DFT results

1. gaseous TiMe2, name: dimethyltitanium: ωB97M-V//ωB97X-D3(BJ) (remark: not checked against measurements; spin-contaminated) vertical electron affinity 0.45 eV, adiabatic electron affinity 0.52 eV, anion vertical detachment energy 0.51 eV